Calculated properties

Na3TeF (Pm-3m), +3.6% uniaxial strain along [111]
functional: r²SCAN+D4
static ε_r: 10.0

K₂Li₄LaAcAs₄ (C2/m)
functional: r²SCAN
static ε_r: 18.2

TeSeO₆ (R-3)
functional: r²SCAN
static ε_r: 17.0

AgSbO₂ (C2/c)
functional: GGA-PBEsol
remark: doubtful: two programs disagree under PBEsol
static ε_r: 12.2

MgGa₂HfO₆ (R3)
functional: r²SCAN
static ε_r: 15.1

Ca₃CdO₄ (Pmmm)
functional: GGA-PBEsol
static ε_r: 16.4

Ba₂Bi₂O₂S₃ (C2/m), -1.5% biaxial strain parallel to (100)
functional: r²SCAN
static ε_r: 48.7

ordered KI₀.₂₅Cl₀.₂₅Br₀.₅ (I-4), +0.75% biaxial strain parallel to (001)
functional: GGA-PBEsol
static ε_r: 3.6